First-principles data

## BeCl6GeKNa in R3, (0001) in-plane biaxial strain of +2%
DD-r2SCANH results
theoretical bandgap energy: 7.14 eV

## Tl2LiAgBr2Cl2 in Pmm2
vdW-DF3-opt1 results
theoretical bandgap energy: 1.61 eV

## GdNSc2Zn in P4/mmm, under 5 GPa
LDA+U results
theoretical bandgap energy: 0.00 eV

## Al3GaP2Sb2 in Cm, (001) in-plane biaxial strain of +2%
r2SCAN meta-GGA results
theoretical bandgap energy: 0.53 eV